Simulation summary

r²SCAN+rVV10 gives Y5Sb4Se (Immm) an absorption of a small sphere in water (400 to 700 nm) of 12 μm²/μm³ and an absorption of a small sphere in water (700 to 1350 nm) of 4.7 μm²/μm³. r²SCAN gives monoclinic AgTi4Si4 (C2/m, #12) an absorption of a small sphere in water (400 to 700 nm) of 15 μm²/μm³ and an absorption of a small sphere in water (700 to 1350 nm) of 5.3 μm²/μm³.